{"formula": "amorphous Si3N4 with 4.3×10¹⁴ cm⁻² NH2 and 4.3×10¹⁴ cm⁻² NH", "case": "reaction [C5H7O2]* + Ru(cymene)(chd) → [C5H7O2]Ru(cymene)* + chd (Ru(cymene)(chd) = (1,3-cyclohexadiene)(p-cymene)ruthenium) at a full inhibitor layer of acetylacetone (enol) (bound by Hacac + NH2* → C5H7O2* + NH3; 3.4 per nm²), less one molecule per cell,, surface cell area 1.16 nm², p = 10 Pa", "xc": "transition-state theory on HSE06-D3(BJ)//r²SCAN+rVV10", "remark": "not checked against measurements; a spectator ligand has slipped on or left its metal; crowded by its periodic images; from a constrained structure, not a true saddle; its edge-sharing tetrahedra may be unusually reactive; one patch of a glass that a learned potential made; the products lie above the transition state; the slab has a lower form; with estimated vibrations", "log10 of the net turnover frequency in s⁻¹ at 150 °C, neglecting competing reactions": -26.3, "log10 of the net turnover frequency in s⁻¹ at 250 °C, neglecting competing reactions": -21.5, "log10 of the net turnover frequency in s⁻¹ at 350 °C, neglecting competing reactions": -18.1}